Computed values

Within mTASK, AlYN₂ (010) (Pna2₁, orthorhombic) (3.5 Å thick) is found to have an ionization potential of 3.14 eV.
Within DFT (LDA), ZnNiY₂O₆ (11-20) (R-3, rhombohedral) (10.9 Å thick) is found to have an ionization potential of 6.48 eV.
Within DFT (LDA), the point defect V_Te⁰ in a sheet of ordered GaTe₀.₅Se₀.₅ (32 atoms per supercell) is found to have an ionization potential of 5.46 eV.
Within DFT-PBEsol, a free-standing 2D crystal of dibismuth tritelluride is found to have an ionization potential of 5.26 eV.
The (100) surface of AgBS2 (P21) (13.0 Å film) was studied in DFT-r2SCAN (remark: doubtful: this method may have relaxed the cell to another structure than the given one), where its ionization potential equals 5.91 eV.
The (100) surface of In4AlPSb4 (Imm2) (6.7 Å film) was studied in DFT-HSE06, where its ionization potential equals 5.14 eV.
Within DFT-PBEsol, Sr₆S₅Se (010) (C2/m, monoclinic) (12.7 Å thick) is found to have an ionization potential of 4.09 eV.
Zn₂MgN₂ (11-20) (P-3m1, trigonal) (6.6 Å thick) was studied in DFT-PBEsol, where its ionization potential equals 4.47 eV.
Within DFT (LDA), a free-standing 2D crystal of HgPF₆Br (P1, triclinic) (1 ML) (remark: doubtful) is found to have an ionization potential of 10.21 eV.
Within r2SCAN+rVV10, the (100) surface of CoPSe (Pca21) (11.0 Å film) is found to have an ionization potential of 5.26 eV.
GaRbSbH (11-20) (P3m1, trigonal) (4.4 Å thick) was studied in DFT-r2SCAN, where its ionization potential equals 4.07 eV.
KHI₂ (100) (I4/mcm, tetragonal) (3.9 Å thick) was studied in HSE12s, where its ionization potential equals 6.97 eV.
Within r2SCAN-L, PtNa₂Se₂ (100) (Cmc2₁, orthorhombic) (7.4 Å thick) is found to have an ionization potential of 4.01 eV.
A sheet of CrAlSe3 (P21/m) (1 layer) was studied in DFT-HSE06, where its ionization potential equals 6.17 eV.
calcium magnesium tungstate (010) (P2₁/c, monoclinic) (5.6 Å thick) was studied in DFT-PBEsol, where its ionization potential equals 5.10 eV.
Within DFT-r2SCAN, Bi substituting for Se in a sheet of Si2Se (1 in 16) (remark: doubtful) is found to have an ionization potential of 4.80 eV.